Simulation summary

hydroxylated monoclinic ZrO2(-111), with 4.5 bridging OH per nm², surface Zr atom (bonded to 6 O, and to 2 O of the adsorbate; 1.1 Å below the adsorbate-free surface's top heavy atom) beside reacted acetylacetone (enol) (split into C5H7O2 (on Zr) and H (on O)), coverage 0.75 per nm² | PBEsol ΔSCF on r²SCAN+rVV10 geometries (remark: its lab check passed, but had no case like this; its calibration, in a metal, may not carry over; other products may be lower; less sure for a transition metal in a compound) | Zr 3d5/2 core-level binding energy (CLBE, from the surface's pre-adsorption vacuum level, aligned to one measured peak): 186.20 eV
clean α-Al2O3(0001) slab, Zr atom (bonded to 4 Cl, and to 3 O of the surface) of intact adsorbed ZrCl4, at a coverage of 0.73/nm² | r²SCAN ΔSCF on r²SCAN+rVV10 geometries (remark: its lab check passed, but had no case like this; its calibration, in a metal, may not carry over; less sure, as electrons probably drifted into a level that the hole pulls down; less sure for a transition metal in a compound) | Zr 3d5/2 core-level binding energy (CLBE, from the surface's pre-adsorption vacuum level, aligned to one measured peak): 187.99 eV
Si(100)(2×1) with 0.5 ML OH and 0.5 ML H paired on each dimer, with OH confined to one side of the row, Zr atom (in C11H24N3Zr; bonded to 3 N and 5 C, and to O of the surface) of reacted ZrCp(NMe2)3 (turned into C11H24N3Zr (with H from the slab, on O)), at a coverage of 0.85/nm² | PBEsol ΔSCF on r²SCAN+rVV10 geometries (remark: its lab check passed, but had no case like this; its calibration, in a metal, may not carry over; other products may be lower; less sure, as electrons probably drifted into a level that the hole pulls down; less sure for a transition metal in a compound) | Zr 3d5/2 core-level binding energy (CLBE, from the surface's pre-adsorption vacuum level, aligned to one measured peak): 185.09 eV
non-crystalline SiO2 carrying 4.1 OH per nm² of surface, Zr atom (bonded to 4 N, and to 2 O of the surface) of intact adsorbed Zr(NMe2)4, at a coverage of 0.69/nm² | r²SCAN ΔSCF on r²SCAN+rVV10 geometries (remark: its lab check passed, but had no case like this; one small patch, and a learned potential made the glass; the surface is metastable, as it has a lower form; its calibration, in a metal, may not carry over; at best metastable, as a reacted form is lower; less sure for a transition metal in a compound) | Zr 3d5/2 core-level binding energy (CLBE, from the surface's pre-adsorption vacuum level, aligned to one measured peak): 185.75 eV
gaseous tetrakis(tert-butoxo)zirconium (Zr(OtBu)4), Zr atom (bonded to 4 O), molecule in vacuo | RPBE ΔSCF on r²SCAN+rVV10 geometries (remark: its lab check passed, but lacked some of these elements; its calibration, in a metal, may not carry over; less sure for a transition metal in a compound) | vacuum-referenced Zr 3d5/2 core-level binding energy calibrated against one experimental peak: 186.15 eV
amorphous InGaZnO4 with 6.9 OH per nm², Zr atom (in C11H24N3Zr; bonded to 3 N and 5 C, and to O of the surface) of reacted ZrCp(NMe2)3 (turned into C11H24N3Zr (with H from the slab, on Ga and O)), coverage 0.86 per nm² | r²SCAN ΔSCF on r²SCAN+rVV10 geometries (remark: its lab check passed, but had no case like this; one small patch, and a learned potential made the glass; the surface is metastable, as it has a lower form; its calibration, in a metal, may not carry over; other products may be lower; less sure for a transition metal in a compound) | Zr 3d5/2 core-level binding energy (CLBE, from the surface's pre-adsorption vacuum level, aligned to one measured peak): 186.51 eV
clean Ir(111), Zr atom (bonded to 3 N and 5 C) of intact adsorbed ZrCp(NMe2)3, at a coverage of 0.98/nm² | r²SCAN ΔSCF on r²SCAN+rVV10 geometries (remark: its lab check passed, but had no case like this; its calibration, in a metal, may not carry over; at best metastable, as a reacted form is lower; less sure for a transition metal in a compound) | Zr 3d5/2 binding energy (referenced to the Fermi level, calibrated to one measured line): 180.66 eV
gaseous bis(cyclopentadienyl)dimethylzirconium (ZrCp2Me2), Zr atom (bonded to 12 C), isolated molecule | HSE06 ΔSCF on r²SCAN+rVV10 geometries (remark: its lab check passed, but lacked some of these elements; its calibration, in a metal, may not carry over; less sure for a transition metal in a compound) | vacuum-referenced Zr 3d5/2 core-level binding energy calibrated against one experimental peak: 185.59 eV
hydroxylated monoclinic HfO2(-111), with 2.3 terminal OH and 2.3 bridging OH per nm², Zr atom (bonded to 4 Cl, and to 2 O of the surface) of intact adsorbed ZrCl4, coverage 0.76 per nm² | HSE06 ΔSCF on r²SCAN+rVV10 geometries (remark: its lab check passed, but had no case like this; its calibration, in a metal, may not carry over; at best metastable, as a reacted form is lower; a bond of the surface opens; less sure for a transition metal in a compound) | Zr 3d5/2 core-level binding energy (CLBE, from the surface's pre-adsorption vacuum level, aligned to one measured peak): 187.43 eV